Computed values

| Crystal | Symmetry | System | Method | IP [eV] | observed |
|---|---|---|---|---|---|
| chalcopyrite AgGaSe2(110) surface | No. 122 | 8.4 Å film | HSE06 hybrid DFT | 6.31 | - |
| Mg1 O6 V2(010) surface | No. 12 | 3.5 Å film | DFT (PBE) | 7.35 | - |
| ordered In0.8Al0.2P0.6Sb0.4(11-20) surface | No. 160 | 8.6 Å film | DFT (PBEsol) | 5.00 | - |
| hexagonal ZnSe(10-10) surface | - | 13.8 Å film | HSE06@PBE | 6.33 | ZnSe (F-43m): ionisation energy = 6.7 eV (sum of band gap and electron affinity) |